Computed values

compound & system & functional & remark & isotropic hf interaction constant a of ⁶⁹Ga [MHz] & axial hyperfine coupling constant b of ⁶⁹Ga (with A∥ = a + 2b) [MHz] \\
\hline
hexagonal gallium nitride & Fe-for-Ga substitution next to a missing N atom (FeGa–VN), charge +3, spin 5/2, about C3v symmetry, nucleus: Ga with 4 N at 1.93 to 2.08 Å, 4.41 Å from the atom with the most spin & PBEsol on HSE06 geometries & the isotropic part lacks core polarization & 13.2 & 2.52 \\